Simulation summary

Calculations on cubic ZnSc2O4 (Fd-3m) (+2% (001) biaxial strain) with PET-OMAD-S (machine-learned potential) yield an energy relative to the unstrained cell of 6.495 meV/atom and a mean in-plane stress, positive in tension of 4.362 GPa.
Calculations on tetragonal W3MoO12 (P4mm) (+2% (001) biaxial strain) with DFT-PBEsol (remark: doubtful) yield an energy relative to the unstrained cell of 15.34 meV/atom.
Calculations on anatase titanium dioxide (uniaxial strain ε = -2.4% along [001]) with GFN1-xTB (tight binding) yield an energy relative to the unstrained cell of 1.359 meV/atom and a uniaxial stress, positive in tension of -1.805 GPa.
With DFT-PBEsol, we obtain for trigonal Zn2SeTe (P3m1) (ε_biax = -1.5% in the (11-20) plane, all other strains zero) an energy relative to the unstrained cell of 5.625 meV/atom and a mean in-plane stress, positive in tension of -2.154 GPa.
Calculations on orthorhombic Ru4CoNiAl6 (Cmmm) (-1% (001) biaxial strain) with MACE-MPA-0 (machine-learned potential) yield an energy relative to the unstrained cell of 2.873 meV/atom and a mean in-plane stress, positive in tension of -3.546 GPa.
Calculations on monoclinic AgIn (C2/m) (+1.5% (001) biaxial strain) with r²SCAN+SOC (remark: doubtful) yield an energy relative to the unstrained cell of 2.602 meV/atom.
With PET-MAD-S 1.6 (machine-learned potential), we obtain for rhombohedral TaWMoN3 (R3) (-0.75% (0001) biaxial strain) an energy relative to the unstrained cell of 2.031 meV/atom and a mean in-plane stress, positive in tension of -4.194 GPa.
Calculations on orthorhombic CaYAl8 (Cmmm) (uniaxial strain ε = +1.2% along [010]) with PET-OMAD-S (machine-learned potential) yield an energy relative to the unstrained cell of 0.607 meV/atom and a uniaxial stress, positive in tension of 0.794 GPa.
Calculations on α-germanium telluride (+0.8% (0001) biaxial strain) with DFT-PBEsol yield an energy relative to the unstrained cell of 0.976 meV/atom and a mean in-plane stress, positive in tension of 0.787 GPa.
With DFT-PBEsol, we obtain for Rb2AgInCl6 double perovskite (-0.5% (001) biaxial strain) an energy relative to the unstrained cell of 0.332 meV/atom and a mean in-plane stress, positive in tension of -0.305 GPa.
With SevenNet-0 (machine-learned potential), we obtain for tetragonal TaNbCo6 (P4/mmm) (shear strain of +5.4% between the [110] and [001] directions) an energy relative to the unstrained cell of 9.068 meV/atom and a shear stress of 4.466 GPa.
Calculations on trigonal Be3CS (P3m1) (ε_biax = -3.6% in the (0001) plane, all other strains zero) with PET-MAD-S 1.6+D3(BJ) (machine-learned potential) (remark: doubtful: it relaxed to a cell whose proportions differ from the given one's by over 8%) yield an energy relative to the unstrained cell of 35.57 meV/atom and a mean in-plane stress, positive in tension of -14.84 GPa.
With PET-MAD-S 1.6+D3(BJ) (machine-learned potential), we obtain for trigonal ZrSnS3Se (P3m1) (+0.75% (0001) biaxial strain) an energy relative to the unstrained cell of 1.219 meV/atom and a mean in-plane stress, positive in tension of 1.098 GPa.
With SevenNet-0 (machine-learned potential), we obtain for monoclinic HfTiGe2Si2 (C2) (uniaxial strain ε = +0.8% along [001]) an energy relative to the unstrained cell of 0.537 meV/atom and a uniaxial stress, positive in tension of 1.342 GPa.
Calculations on orthorhombic TiPtSi (Pnma) (-3% (001) biaxial strain) with DFT-PBEsol yield an energy relative to the unstrained cell of 30.17 meV/atom and a mean in-plane stress, positive in tension of -11.68 GPa.
Calculations on tetragonal TlInClBr (P4mm) (uniaxial strain ε = +2% along [001]) with PET-OMat-S (machine-learned potential) yield an energy relative to the unstrained cell of 0.531 meV/atom and a uniaxial stress, positive in tension of 0.267 GPa.
With GFN1-xTB (tight binding), we obtain for zinc-blende GaN (F-43m) (+2.4% uniaxial strain along [001]) an energy relative to the unstrained cell of 2.329 meV/atom and a uniaxial stress, positive in tension of 2.429 GPa.
Calculations on ZrGa2-type TiAl2 (-1.5% (001) biaxial strain) with PET-OMat-S (machine-learned potential) yield an energy relative to the unstrained cell of 4.662 meV/atom and a mean in-plane stress, positive in tension of -3.196 GPa.
Calculations on B2 CoGa (Pm-3m) (-1.6% uniaxial strain along [111]) with PET-MAD-S 1.6 (machine-learned potential) yield an energy relative to the unstrained cell of 2.663 meV/atom and a uniaxial stress, positive in tension of -4.804 GPa.
Calculations on forsterite (magnesium orthosilicate) (Pnma) (uniaxial strain ε = +1.6% along [100]) with SevenNet-0 (machine-learned potential) yield an energy relative to the unstrained cell of 1.208 meV/atom and a uniaxial stress, positive in tension of 2.259 GPa.
Calculations on monoclinic Mg2Cd2SeTe3 (Cm) (uniaxial strain ε = +1.6% along [001]) with PET-OMAD-S+D3(BJ) (machine-learned potential) yield an energy relative to the unstrained cell of 0.791 meV/atom and a uniaxial stress, positive in tension of 0.523 GPa.
With DFT (LDA), we obtain for cubic BaZrO3 (Pm-3m) (+2.4% uniaxial strain along [111], other dimensions held) an energy relative to the unstrained cell of 6.920 meV/atom and a uniaxial stress, positive in tension of 6.643 GPa.
Calculations on orthorhombic Fe5Co2 (Fmmm) (-1.2% (001) biaxial strain) with EAM (force field) yield an energy relative to the unstrained cell of 3.773 meV/atom and a mean in-plane stress, positive in tension of -4.492 GPa.
Calculations on ilmenite-type manganese titanate (-4.5% (0001) biaxial strain) with PET-OMat-S (machine-learned potential) yield an energy relative to the unstrained cell of 51.80 meV/atom and a mean in-plane stress, positive in tension of -16.83 GPa.
With DFT-PBE, we obtain for orthorhombic HfZrW3Ti3Si8 (Pmm2) (ε_biax = +2.4% in the (001) plane, all other strains zero) (remark: doubtful) an energy relative to the unstrained cell of 21.02 meV/atom.
Calculations on tetragonal MoGeSi (I4mm) (+2% (001) biaxial strain) with DFT-PBE yield an energy relative to the unstrained cell of 13.95 meV/atom and a mean in-plane stress, positive in tension of 7.644 GPa.
With PET-OMat-S (machine-learned potential), we obtain for Cu3Se2 (P-421m) (+4.5% shear strain between [001] and [110]) an energy relative to the unstrained cell of 3.030 meV/atom and a shear stress of 1.190 GPa.
With PET-OMAD-S (machine-learned potential), we obtain for Si2CGe (P3m1) (+3% biaxial strain in the (0001) plane) an energy relative to the unstrained cell of 11.92 meV/atom and a mean in-plane stress, positive in tension of 4.469 GPa.
Calculations on monoclinic GeSi2 (C2/m) (uniaxial strain ε = +3% along [100]) with DFT-PBE yield an energy relative to the unstrained cell of 8.199 meV/atom and a uniaxial stress, positive in tension of 4.058 GPa.
With SevenNet-0 (machine-learned potential), we obtain for monoclinic Cd4SiS6 (Cc) (shear strain of +3.6% between the [010] and [100] directions) an energy relative to the unstrained cell of 1.407 meV/atom and a shear stress of 0.516 GPa.
With DFT-PBEsol, we obtain for an ultrathin sheet of W2MoS3Se3 (uniaxially strained in-plane by +2.4%, normal to a shortest lattice vector, remaining dimensions unchanged) an energy relative to the unstrained cell of 6.416 meV/atom and a uniaxial stress, positive in tension of 3.015 N/m.
With MACE-MPA-0 (machine-learned potential), we obtain for EuSnN2 (P3m1) (-3% biaxial strain in the (10-10) plane) an energy relative to the unstrained cell of 3.765 meV/atom and a mean in-plane stress, positive in tension of -1.329 GPa.